{"formula": "wurtzite CoO(0001) with 5.7 bridging OH per nm² (a model of cobalt's native oxide)", "case": "HfCl4 adsorbed on a full inhibitor layer of butylphosphonic acid (bound by BuPO3H2 → PC4H10O3* + H*; 2.8 per nm²), 1.40 nm² cell", "xc": "r2SCAN+rVV10", "remark": "it binds more strongly between the inhibitors", "shortest chlorine–hydrogen distance, from the molecule to an inhibitor [Å]": 2.53, "shortest hafnium–oxygen distance, from the molecule to an inhibitor [Å]": 2.06, "z-position of the precursor Hf relative to the top heavy atom of the undisturbed layer [Å]": -1.5, "net Bader charge of the adsorbed molecule [e]": -0.11}
{"formula": "bare Mo(110)", "case": "MoCl5 adsorbed on a full inhibitor layer of hexanethiol (bound by HexSH → C6H13S* + ½ H2; 5.9 per nm²), less one molecule per cell,, 1.54 nm² cell", "xc": "r2SCAN+rVV10", "remark": "it binds more strongly between the inhibitors; the adsorbed precursor is ionized, so this holds only at about one per cell; the reference layer relaxed to a lower form", "shortest chlorine–hydrogen distance, from the molecule to an inhibitor [Å]": 2.79, "z-position of the precursor Mo relative to the top heavy atom of the undisturbed layer [Å]": 2.2, "net Bader charge of the adsorbed molecule [e]": -0.66}
{"formula": "W(110) (clean surface)", "case": "MoCl5 adsorbed on a full inhibitor layer of butylsilane (bound by SiH3(nBu) → SiC4H11* + ½ H2; 4.7 per nm²), less one molecule per cell,, surface cell area 1.48 nm²", "xc": "r2SCAN+rVV10", "remark": "the adsorbed precursor is ionized, so this holds only at about one per cell; the reference layer relaxed to a lower form", "shortest chlorine–hydrogen distance, from the molecule to an inhibitor [Å]": 2.60, "z-position of the precursor Mo relative to the top heavy atom of the undisturbed layer [Å]": -0.3, "net Bader charge of the adsorbed molecule [e]": -0.83}
{"formula": "Pt(111) (clean surface)", "case": "MoO2Cl2 adsorbed on a full inhibitor layer of butylphosphonic acid (bound by BuPO3H2 → PC4H10O3* + ½ H2; 4.8 per nm²), less one molecule per cell,, surface cell area 1.67 nm²", "xc": "r2SCAN+rVV10", "remark": "the reference layer relaxed to a lower form", "shortest chlorine–hydrogen distance, from the molecule to an inhibitor [Å]": 2.05, "shortest molybdenum–oxygen distance, from the molecule to an inhibitor [Å]": 2.10, "z-position of the precursor Mo relative to the top heavy atom of the undisturbed layer [Å]": -1.7, "net Bader charge of the adsorbed molecule [e]": -0.16}